Simulation summary

Q: What does r2SCAN+D3(BJ)-ATM give for ZrSnBr₈ (space group P2, no. 3)?
A: The calculated band gap is 1.93 eV.

Q: What does DD-r2SCANH give for LuBr2Cl (space group P1) (on the lattice of InBr2Cl)?
A: The calculated band gap is 6.41 eV.

Task: estimate the HISS result for ordered GaP₀.₅Sb₀.₅ (space group P3m1, no. 156) (-1% uniaxial strain along [1-100]) (remark: doubtful).
Answer: calculated band gap 0.21 eV

Task: estimate the r2SCAN0 result for MgHg₂STe₂ (space group P3m1, no. 156).
Answer: calculated band gap 1.44 eV

Q: What does HISS give for Ta2PtPd (space group Cmmm)?
A: The calculated band gap is 0.00 eV.

Q: What does HSE06 give for InAlPAs (space group R3m, no. 160) (-0.5% biaxial strain in the (0001) plane)?
A: The calculated band gap is 2.07 eV.

Q: What does DD-RSH-CAM give for ZnInPS (space group R3m, no. 160)?
A: The calculated band gap is 1.92 eV.

Q: What does HISS give for InAl₄P₄Sb (space group R3m, no. 160)?
A: The calculated band gap is 1.16 eV.

Task: estimate the HISS result for CaLaPd₆Au₄ (space group Immm, no. 71).
Answer: calculated band gap 0.00 eV

Task: estimate the PBEsol result for Hf₄CoPd (space group P4/mmm, no. 123).
Answer: calculated band gap 0.00 eV

Task: estimate the evGW0@PBEsol result for ZnAlAsSe (space group R3m, no. 160) (-0.5% biaxial strain in the (0001) plane).
Answer: calculated band gap 2.55 eV

Task: estimate the PBEsol result for TaAu (space group Cmme).
Answer: calculated band gap 0.00 eV

Q: What does HSE06+D3(BJ) give for AlSnSe₃ (space group P3̄1m, no. 162) (on the lattice of InSnSe3)?
A: The calculated band gap is 0.63 eV.

Task: estimate the HSE06 result for MgPb₂S₂Se (space group I4/mmm, no. 139) (at 2 GPa).
Answer: calculated band gap 1.51 eV

Task: estimate the HSE06 result for Pt2Pd2Cd (space group Immm).
Answer: calculated band gap 0.00 eV

Q: What does HSE06 give for H₄MgCdO₄ (space group P1, no. 1)?
A: The calculated band gap is 4.43 eV.

Task: estimate the DD-r2SCANH+SOC result for Ba₃In₃Ge₂SbO₁₄ (space group P321, no. 150).
Answer: calculated band gap 5.72 eV

Task: estimate the GW (G0W0 from HSE06) result for NaAgF2 (space group P63/mmc).
Answer: calculated band gap 5.10 eV

Q: What does PBEsol+DMFT give for ZrTi₂C (space group Cmmm, no. 65)?
A: The calculated band gap is 0.00 eV.

Task: estimate the HSE06 result for Na₂MgSnSe₄ (space group I4̄, no. 82) (at 2 GPa).
Answer: calculated band gap 2.57 eV

Task: estimate the HSE06 result for NaAgBr₂ (space group R3̄m, no. 166).
Answer: calculated band gap 3.52 eV

Q: What does HSE06 give for W₃TiSi₈ (space group P4/mmm, no. 123)?
A: The calculated band gap is 0.00 eV.

Task: estimate the HSE06 result for Ca2TeF2 (space group I4/mmm).
Answer: calculated band gap 2.30 eV

Task: estimate the DD-PBE0 result for CdSiP₂ (space group I4̄2d, no. 122) (+1% uniaxial strain along [100]).
Answer: calculated band gap 1.87 eV
Experiment gives unstrained CdSiP2 (chalcopyrite, I-42d) a band gap of 2.1 eV (77 K, pseudodirect).

Q: What does PBEsol+DMFT give for NiCuTe (space group F4̄3m, no. 216) (at 5 GPa)?
A: The calculated band gap is 0.00 eV.

Task: estimate the HSE06 result for Sr₂GeO₄ (space group P2₁/m, no. 11).
Answer: calculated band gap 5.35 eV

Q: What does HSE06 give for Hg₂Zn₃S₃Se₂ (space group R3m, no. 160)?
A: The calculated band gap is 0.90 eV.

Task: estimate the HSE06 result for NaN₃ (space group R3̄m, no. 166).
Answer: calculated band gap 5.46 eV

Q: What does B1WC give for GaAl₄As₃Bi₂ (space group R3m, no. 160)?
A: The calculated band gap is 0.36 eV.

Task: estimate the rev-vdW-DF2 result for Ag₃TeF (space group R3, no. 146).
Answer: calculated band gap 0.44 eV

Q: What does rVV10 give for V4S5Te3 (space group P3m1)?
A: The calculated band gap is 0.00 eV.

Q: What does HSE06 give for orthorhombic Cu₃Ge (-1.5% biaxial strain in the (001) plane)?
A: The calculated band gap is 0.00 eV.